When an isolated sheet of Sn₃Ti₂Se₁₀ (space group C2/m) (1 monolayer) is calculated with r2SCAN+D3(BJ), the conduction band minimum below the vacuum level is 5.91 eV. When LiRbBr₂(100) surface (space group Immm) (thickness t = 10.7 Å) is calculated with PBEsol+D3(BJ), the conduction band minimum below the vacuum level is 1.99 eV. When the (100) surface of In2Al3Sb5 (space group I-4m2) (6.7 Å film) is calculated with hybrid DFT (HSE06), the conduction band minimum below the vacuum level is 4.60 eV. When scandium orthoniobate(110) surface (space group C2/m) (thickness t = 3.7 Å) is calculated with MS-B86bl, the conduction band minimum below the vacuum level is 2.59 eV. We ran SCAN+rVV10 on a (100)-cut slab of TlHgCl (film thickness ~9 Å, plane indexed on the ordered lattice, Br replacing the outermost Cl atoms) and found that its conduction band minimum below the vacuum level is 4.01 eV. We ran DFT-PBEsol on the (11-20) surface of HgZn3S3Te (space group P3m1) (8.0 Å film) and found that its conduction band minimum below the vacuum level is 4.08 eV. When Cu₂TlKCl₄(010) surface (space group I222) (thickness t = 11.0 Å) is calculated with hybrid DFT (HSE06), the conduction band minimum below the vacuum level is 2.63 eV. We ran DFT (r2SCAN) on perovskite CrInO₃(100) surface (thickness t = 8.0 Å) (remark: not the ground state) and found that its conduction band minimum below the vacuum level is 4.57 eV. We ran rev-vdW-DF2 on an isolated sheet of Hg₄TeSO₈ (space group P2) (2-layer-thick film) (remark: doubtful) and found that its conduction band minimum below the vacuum level is 6.68 eV. When CuCaAs(110) surface (space group I4₁md) (thickness t = 7.2 Å) is calculated with DFT (LDA), the conduction band minimum below the vacuum level is 3.89 eV. We ran DFT (LDA) on Al₃InN₂As₂(112̄0) surface (space group P3m1) (thickness t = 5.5 Å) and found that its conduction band minimum below the vacuum level is 4.74 eV. We ran DFT-PBEsol on SrBaLi₂Sb₂(112̄0) surface (space group P3̄m1) (thickness t = 4.8 Å) and found that its conduction band minimum below the vacuum level is 2.37 eV. When PbBrI(100) surface (space group Pnma) (thickness t = 8.7 Å) is calculated with DFT-PBEsol, the conduction band minimum below the vacuum level is 3.18 eV. We ran DFT (LDA) on the (010) surface of YScInN3 (space group Pmmn) (7.1 Å film) and found that its conduction band minimum below the vacuum level is 3.13 eV. When CuY₃O₆(110) surface (space group P1̄) (thickness t = 11.5 Å) is calculated with DFT (r2SCAN), the conduction band minimum below the vacuum level is 4.82 eV. We ran DFT (LDA) on the (101) surface of KTlSe2 (space group I4/mcm) (13.2 Å film) and found that its conduction band minimum below the vacuum level is 3.95 eV. When Mg₅STe₄(100) surface (space group I4̄m2) (thickness t = 9.0 Å) is calculated with mBEEF (remark: doubtful: the cells may differ in a second way, such as a distortion that only some of them made, so their differences needn't come from the stated change), the conduction band minimum below the vacuum level is 3.08 eV. We ran HISS+SOC on a sheet of PbAt2 (space group P63mc) (2 layers) and found that its conduction band minimum below the vacuum level is 4.45 eV. When an isolated sheet of Hf₂SSe₃ is calculated with DFT (r2SCAN), the conduction band minimum below the vacuum level is 4.92 eV. When an isolated sheet of Pt₂SSe₃ is calculated with DFT-PBEsol (remark: doubtful), the conduction band minimum below the vacuum level is 4.57 eV. We ran hybrid DFT (HSE06) on FeSnMgF₆(100) surface (space group C2) (thickness t = 7.9 Å) and found that its conduction band minimum below the vacuum level is 2.03 eV. We ran DFT (r2SCAN) on Ga₃InBP₅(112̄0) surface (space group R3m) (thickness t = 7.6 Å) and found that its conduction band minimum below the vacuum level is 4.17 eV. We ran DFT (LDA) on an isolated sheet of W₂S₃Se (space group P2₁/m) (1 monolayer) (remark: doubtful) and found that its conduction band minimum below the vacuum level is 4.21 eV. When an isolated sheet of PbCa₂I₆ (space group P3̄1m) (2-layer-thick film) is calculated with r2SCAN+D3(BJ), the conduction band minimum below the vacuum level is 2.82 eV. When the (010) surface of GaAlBAs3 (space group Cm) (9.4 Å film) is calculated with DFT (r2SCAN), the conduction band minimum below the vacuum level is 4.30 eV. When an isolated sheet of Sn₂S₃Se (space group Cm) (1 monolayer) is calculated with r2SCAN+D3(BJ) (remark: doubtful), the conduction band minimum below the vacuum level is 5.29 eV. When ScBN₂(112̄0) surface (space group P3m1) (thickness t = 4.6 Å) is calculated with DFT (r2SCAN), the conduction band minimum below the vacuum level is 1.69 eV. We ran r2SCAN+D4 on an isolated sheet of BiSrSe₂F (space group P4/nmm) (2-layer-thick film) and found that its conduction band minimum below the vacuum level is 4.70 eV. When the (11-20) surface of ZnSiO3 (space group R3m) (6.3 Å film) is calculated with optPBE-vdW, the conduction band minimum below the vacuum level is 3.80 eV. We ran DFT (r2SCAN) on CdAuRbS₂(001) surface (space group Pcca) (thickness t = 3.5 Å) and found that its conduction band minimum below the vacuum level is 3.04 eV. We ran DFT (r2SCAN) on the (11-20) surface of KLi2As (space group R-3m) (11.0 Å film) and found that its conduction band minimum below the vacuum level is 2.90 eV. When a (001)-cut slab of iron difluoride (about 10 Å thick, with chlorine in place of the outermost fluorine) is calculated with DFT-PBEsol, the conduction band minimum below the vacuum level is 5.38 eV.